Simulation summary

When Y6AgAl5 [Cmmm] is calculated with r2SCAN meta-GGA (remark: metallic, and in good metals electrons carry most of the heat), the B/G is 1.96, the longitudinal elastic wave velocity (vl) is 4.99 km/s, the transverse sound velocity is 2.75 km/s, the average sound velocity is 3.06 km/s, the Debye temperature (ΘD) is 318 K and the theoretical minimum κL is 0.71 W m⁻¹ K⁻¹.